CoRuAl$_{2}$ [P4/mmm, tetragonal] (1 + 1 superlattice) was studied in r2SCAN meta-GGA, where its K$_{0}$ equals 205 GPa.